{"formula": "Pd7SnGe2", "sg": "I4/mmm", "xc": "PBEsol", "remark": "without LO-TO splitting", "highest phonon wavenumber at q = 0 (without LO–TO splitting) [cm-1]": 245}
{"formula": "Sr2ZnPAs", "sg": "Cmc2_1", "xc": "PBEsol", "remark": "without LO-TO splitting", "highest phonon wavenumber at q = 0 (without LO–TO splitting) [cm-1]": 260}
{"formula": "Zr3IrNi2Zn3", "sg": "P-62m", "xc": "SevenNet-l3i5 (machine-learned potential)", "remark": "without LO-TO splitting", "highest phonon wavenumber at q = 0 (without LO–TO splitting) [cm-1]": 227}
{"formula": "Sn3GeS4Se4", "sg": "Pm", "xc": "rVV10", "remark": "without LO-TO splitting", "highest phonon wavenumber at q = 0 (without LO–TO splitting) [cm-1]": 297}
{"formula": "TaMo6", "sg": "R-3", "xc": "EAM (force field)", "remark": "without LO-TO splitting", "highest phonon wavenumber at q = 0 (without LO–TO splitting) [cm-1]": 257}
{"formula": "BaPd2Au4", "sg": "I4/mmm", "xc": "PBEsol", "remark": "without LO-TO splitting", "highest phonon wavenumber at q = 0 (without LO–TO splitting) [cm-1]": 195}
{"formula": "CsRbIn2O2", "sg": "Cm", "xc": "SevenNet-l3i5 (machine-learned potential)", "remark": "without LO-TO splitting", "highest phonon wavenumber at q = 0 (without LO–TO splitting) [cm-1]": 292}
{"formula": "Zr2CuZn6", "sg": "P-3m1", "xc": "PET-OMAD-S (machine-learned potential)", "remark": "without LO-TO splitting", "highest phonon wavenumber at q = 0 (without LO–TO splitting) [cm-1]": 275}
{"formula": "IrPt4Ni5", "sg": "P4/mmm", "xc": "PBEsol", "remark": "without LO-TO splitting", "highest phonon wavenumber at q = 0 (without LO–TO splitting) [cm-1]": 267}
{"formula": "Ga5N2P2Sb", "sg": "R3m", "xc": "PBEsol", "remark": "without LO-TO splitting", "highest phonon wavenumber at q = 0 (without LO–TO splitting) [cm-1]": 612}
{"formula": "Ca2FeO3Br", "sg": "P4/nmm", "xc": "rVV10", "remark": "not the ground state; without LO-TO splitting", "highest phonon wavenumber at q = 0 (without LO–TO splitting) [cm-1]": 599}
{"formula": "Cs2VOF5", "sg": "I4mm", "xc": "PET-OMAD-S (machine-learned potential)", "remark": "without LO-TO splitting", "highest phonon wavenumber at q = 0 (without LO–TO splitting) [cm-1]": 934}
{"formula": "YZnAsO", "sg": "R-3m", "xc": "PBEsol", "remark": "without LO-TO splitting", "highest phonon wavenumber at q = 0 (without LO–TO splitting) [cm-1]": 454}
{"formula": "MnCo5", "sg": "P4/mmm", "xc": "MEAM (force field)", "remark": "without LO-TO splitting", "highest phonon wavenumber at q = 0 (without LO–TO splitting) [cm-1]": 242}
{"formula": "SrCuO4", "sg": "P-1", "xc": "MACE-MPA-0 (machine-learned potential)", "remark": "doubtful: it relaxed to a cell whose proportions differ from the given one's by over 8%; without LO-TO splitting", "highest phonon wavenumber at q = 0 (without LO–TO splitting) [cm-1]": 1054}
{"formula": "Ba4PoI4", "sg": "C2/m", "xc": "PBEsol", "remark": "without LO-TO splitting", "highest phonon wavenumber at q = 0 (without LO–TO splitting) [cm-1]": 115}
{"formula": "Ta4VMo", "sg": "P4/mmm", "xc": "PBEsol", "remark": "without LO-TO splitting", "highest phonon wavenumber at q = 0 (without LO–TO splitting) [cm-1]": 226}
{"formula": "MgIn2Po4", "sg": "I-42m", "xc": "PET-MAD-S 1.6 (machine-learned potential)", "remark": "without LO-TO splitting", "highest phonon wavenumber at q = 0 (without LO–TO splitting) [cm-1]": 236}
{"formula": "Rb2TcCl2Br4", "sg": "I4/mmm", "xc": "PBEsol", "remark": "without LO-TO splitting", "highest phonon wavenumber at q = 0 (without LO–TO splitting) [cm-1]": 318}
{"formula": "La3CoAl3Sn2", "sg": "P-62m", "xc": "PBEsol", "remark": "without LO-TO splitting", "highest phonon wavenumber at q = 0 (without LO–TO splitting) [cm-1]": 302}
{"formula": "Sr4Te3", "sg": "R-3m", "xc": "PBEsol", "remark": "without LO-TO splitting", "highest phonon wavenumber at q = 0 (without LO–TO splitting) [cm-1]": 149}
{"formula": "FeCo5Ga6", "sg": "Immm", "xc": "MACE-MPA-0 (machine-learned potential)", "remark": "without LO-TO splitting", "highest phonon wavenumber at q = 0 (without LO–TO splitting) [cm-1]": 253}
{"formula": "Sc2O2ClBr", "sg": "Pmm2", "xc": "rVV10", "remark": "without LO-TO splitting", "highest phonon wavenumber at q = 0 (without LO–TO splitting) [cm-1]": 567}
{"formula": "SrAgVTe3", "sg": "P2_1/m", "xc": "MACE-MPA-0 (machine-learned potential)", "remark": "without LO-TO splitting", "highest phonon wavenumber at q = 0 (without LO–TO splitting) [cm-1]": 171}